Simulation summary

At the PBE level, MgO7Si2Sn [No. 5] shows a shear modulus (VRH average) of 68.49 GPa and a Young's modulus (Voigt–Reuss–Hill average) of 178.0 GPa. At the PET-OMAD-S+D3(BJ) (machine-learned potential) level, rutile O2Ti [No. 136] (+3.6% shear deformation between [110] and [001]) shows a minimum optical phonon frequency ω_min at the Γ point (imaginary modes negative) of 40.40 cm^-1. According to HSE06@PBE, Cd2N4SiSn [No. 7] (+3% shear deformation between [010] and [001]) has a theoretical energy band gap of 1.6 eV. At the PBE+U level, CdCoO2 [No. 26] (antiferromagnetic order between adjacent (001) planes) shows a total magnetic moment per atom of 0.0 μB per atom. At the LDA level, C15 Al2Ca [No. 227] shows a N(E) within ~0.2 eV of E_F of 0.462 states/eV per atom. According to PBE, wurtzite AlN has a minimum optical phonon frequency ω_min at the Γ point (imaginary modes negative) of 237.0 cm^-1 and an average ε_∞ of 4.541. In the lab, it shows an electronic permittivity of 4.6. At the PBEsol level, CuZr [Cmcm] (+3% uniaxial strain along [001]) shows a lattice constant a of 3.149 Å, a unit cell dimension b of 10.32 Å, a lattice parameter c of 4.208 Å, a crystallographic density D_x of 7.521 g/cm^3, an average nearest-neighbour interatomic distance of 2.661 Å and a min. Zr–1NN distance of 2.752 Å. Experiment gives unstrained CuZr (amorphous) a density of 7.3 g/cm³ (metallic glass). At the RPBE level, wurtzite AlSb [No. 186] (+0.5% biaxial strain parallel to (0001)) shows a theoretical energy band gap of 0.9 eV. As measured, unstrained AlSb (phase not stated) has a band gap of 1.6 eV (indirect, conduction minimum near X). At the BLYP level, BaO3Ti [No. 221] (at the lattice parameters of SrTiO3) shows a shear modulus (VRH average) of 126.8 GPa, a Young's modulus (Voigt–Reuss–Hill average) of 316.4 GPa, a stiffness matrix element C11 of 365.0 GPa, a stiffness matrix element C12 of 131.0 GPa and a stiffness matrix element C44 of 133.8 GPa. As measured, unstrained BaO3Ti (cubic, Pm-3m) has a Young's modulus of 120 GPa (ceramic, above Tc), a C11 of 214 GPa, a C12 of 140 GPa and a C44 of 119 GPa. As measured, unstrained BaO3Ti (tetragonal, P4mm) has a shear modulus of 67 GPa (polycrystal, 293 K, isotropic average from single-crystal data). At the PBEsol level, Li2NbO6Ta [No. 146] (external pressure of 6 GPa) shows a ΔV/V_0 of -4.307 %. According to PBEsol, AlAu [No. 65] has an E_form of -0.3 eV atom⁻¹. Experimentally, AlAu (phase not stated) has a formation enthalpy of -77.4 kJ/mol (assumed ordered). According to PBE, cubic perovskite HfO3Sr (external pressure of 12 GPa) has a shear modulus (VRH average) of 114.0 GPa, a Young's modulus (Voigt–Reuss–Hill average) of 290.0 GPa, a stiffness matrix element C12 of 96.43 GPa, a stiffness matrix element C44 of 85.38 GPa and a ν_H of 0.272. Experimentally, HfO3Sr (orthorhombic perovskite, Pnma) at ambient pressure has a shear modulus of 87.9 GPa (ceramic, 298 K, 91% dense, ultrasonic pulse-echo) and a Young's modulus of 220 GPa (ceramic, 298 K, 91% dense, ultrasonic pulse-echo). According to PBE+D3(BJ), Cl2NbP2Sb [No. 187] (external pressure of 2 GPa) has a N(E) within ~0.2 eV of E_F of 0.501 states/eV per atom. At the PBE+U level, Mg2NiO10Zn7 [No. 8] shows a total magnetic moment per atom of 0.1 μB per atom. At the PET-OMat-S (machine-learned potential) level, CuMoNi2 [No. 187] shows a shear modulus (VRH average) of 46.25 GPa, a Young's modulus (Voigt–Reuss–Hill average) of 127.8 GPa, a stiffness matrix element C11 of 228.7 GPa, a stiffness matrix element C12 of 185.4 GPa, a stiffness matrix element C13 of 122.9 GPa and a stiffness matrix element C33 of 310.0 GPa. At the PBEsol level, CuCoPtNi [Pmmm] (+1.5% biaxial strain in the (100) plane) shows a theoretical energy band gap of 0.0 eV.